With G0W0+BSE, we obtain for HgF (dimercury difluoride) in I4/mmm (at p = 1 GPa) a refractive index at 589 nm with excitons of 2.226.